{"compound": "CO2", "space_group": "Pbcn", "system": "external pressure of 4.5 GPa", "method": "HSE06+D3", "longest distance from C to its first shell of neighbours [Å]": 1.160, "change in volume [%]": -24.01}
{"compound": "Pt2S3Se3Sn", "space_group": "P3m1", "system": "under biaxial strain of -1.6% in the (0001) plane", "method": "GW (G0W0 from PBEsol)", "calculated band gap [eV]": 1.14}